First-principles data

With r2SCAN, we obtain for MgTa6O16 (space group Pmm2) a V/N of 11.6 Å³ per atom. Calculations on tetragonal Ba$_9$Sc$_2$Hf$_6$O$_{23}$F$_2$ (space group I$\bar{4}$m2) with HSE06 yield a calculated band gap E$_g$ of 5.04 eV. With r2SCAN, we obtain for triclinic Ca$_2$(Se$_2$O$_5$)(SeO$_3$) (space group P$\bar{1}$) a compression modulus of 40 GPa. With r2SCAN+rVV10, we obtain for orthorhombic ZrNiGe (space group Pnma) a magnetic moment of 0.00 μB/atom. With HSE06, we obtain for Be4TeSe3 (space group Pmn21) a calculated band gap E$_g$ of 3.68 eV. With r2SCAN, we obtain for MgPt3ZnB (space group P213) a V/N of 13.7 Å³ per atom. With r2SCAN, we obtain for the (112) surface plane of tetragonal Fe$_4$N$_3$ (space group I4/mmm) a γ$_{surf}$ of 1.67 J/m2. Calculations on trigonal Ge$_7$As (space group P$\bar{3}$m1) with r2SCAN+rVV10 yield a V/N of 22.5 Å³ per atom. With r2SCAN, we obtain for the (10$\bar{1}$0) surface plane of hexagonal CoIr$_2$ (space group P6$_3$/mmc) a γ$_{surf}$ of 2.52 J/m2. With r2SCAN, we obtain for cubic RhPd$_3$Si$_2$ (space group Pn$\bar{3}$m) a formation energy per atom of -0.72 eV atom⁻¹. Calculations on ScZr2N (space group Cmmm) with r2SCAN yield a magnetic moment of 0.00 μB/atom. With r2SCAN+rVV10, we obtain for monoclinic Be$_2$SnSiAs$_4$ (space group C2) a calculated band gap E$_g$ of 1.19 eV. Calculations on Ca15PtSn16O48 (space group P1) with B3LYP yield a magnetic moment of 0.00 μB/atom. With r2SCAN, we obtain for hexagonal Ge$_6$N$_7$ (space group P6/m) a V/N of 22.2 Å³ per atom. Calculations on hexagonal CaPd$_2$Sn (space group P6$_3$/mmc) with HSE06 yield a calculated band gap E$_g$ of 0.00 eV. Calculations on PdW8O23 (space group P1) with HSE06 yield a calculated band gap E$_g$ of 0.45 eV. With r2SCAN, we obtain for the (201) surface plane of tetragonal Zr$_2$TiSi$_2$ (space group P4/mbm) a γ$_{surf}$ of 1.96 J/m2. Calculations on orthorhombic Sr$_2$Si$_5$N$_8$ (space group Pmn2$_1$) (ion: Cu, by: interstitial, directions: 1) with a search for hops corrected in HSE06 (with a learned potential, which alone relaxed some or all structures) (remark: here with no correction for the supercell's size) yield a HSE06 migration barrier of interstitial Cu along the lowest-energy path of 0.98 eV. With r2SCAN, we obtain for hexagonal Ti$_5$Si$_3$O (space group P6$_3$/mcm) a magnetic moment of 0.00 μB/atom. With r2SCAN, we obtain for monoclinic Hf$_3$Sn$_2$O$_8$ (space group Pc) a magnetic moment of 0.00 μB/atom. With r2SCAN, we obtain for the (011) surface plane of orthorhombic Mg$_2$SnSeI$_4$ (space group Cmcm) (remark: perhaps lowered by a distortion) a γ$_{surf}$ of 0.05 J/m2. Calculations on orthorhombic ZrAgSb$_2$ (space group Pmmn) with r2SCAN yield a magnetic moment of 0.00 μB/atom. Calculations on cubic SrSnTe$_2$ (space group Fd$\bar{3}$m) with HSEsol yield a calculated smallest direct gap of 2.00 eV, a ρ$_{calc}$ of 5.62 g/cm3 and an energy above the convex hull of competing phases of 60 meV per atom. Calculations on cubic LiAlC (space group F$\bar{4}$3m) with PBE0 yield a V/N of 9.7 Å³ per atom. Calculations on monoclinic CsCuSnSe$_3$ (space group C2/c) with r2SCAN+rVV10 yield a shear modulus μ of 10 GPa and a modulus of elasticity of 26 GPa. Calculations on Re2Mn4Fe8Si4Bi5 (space group Cmmm) with r2SCAN yield a ρ$_{calc}$ of 9.68 g/cm3, an energy above the convex hull of competing phases of 303 meV per atom, a cohesive energy E$_c$ of 4.03 eV atom⁻¹ and an electronic density of states at the Fermi level N(E$_F$) of 0.48 per eV per atom. With HSE06, we obtain for rhombohedral Rb$_{15}$Ga(BF$_4$)Br$_{12}$Cl$_3$ (space group R3m) a calculated smallest direct gap of 4.98 eV and a calculated SOC-corrected band gap of 4.86 eV. Calculations on tetragonal MnPt$_3$ (space group I4/mmm) with r2SCAN yield a maximum local moment m$_{max}$ of 4.02 μ_B, a magnetisation μ$_{0M}$ of 0.00 T, an absolute DOS spin polarization at E$_F$ of 0.00 % and an E(lowest non-FM order) − E(FM) of -89.5 meV per magnetic atom. In the lab, MnPt3 (phase not stated) shows an ordered moment of 3.6 μB (for Mn, 77 K, atomically ordered). In the lab, MnPt3 (Pm-3m) shows a saturation magnetisation of 0.8 T (annealed, atomically ordered). Calculations on wurtzite boron phosphide (space group P6$_3$mc) with r2SCAN+rVV10 yield a ρ$_{calc}$ of 2.98 g/cm3, an energy above the convex hull of competing phases of 14 meV per atom and a cohesive energy E$_c$ of 5.41 eV atom⁻¹. Measurements on BP (cubic, F-43m) find a density of 2.97 g/cm³ (theoretical density). Measurements on BP (zincblende, F-43m) find a cohesive energy of 5.2 eV per atom. Calculations on orthorhombic Gd$_3$In$_5$ (space group Cmcm) with r2SCAN yield a magnetic moment of 0.00 μB/atom. Calculations on orthorhombic nickel monophosphide (space group Cmc2$_1$) with r2SCAN yield a ρ$_{calc}$ of 6.09 g/cm3, an energy above the convex hull of competing phases of 45 meV per atom, a cohesive energy E$_c$ of 4.45 eV atom⁻¹ and an electronic density of states at the Fermi level N(E$_F$) of 0.37 per eV per atom. With r2SCAN+rVV10, we obtain for the (110) surface plane of triclinic Li$_2$Mg$_2$Hg$_3$Al$_2$S$_9$ (space group P1) a γ$_{surf}$ of 0.64 J/m2.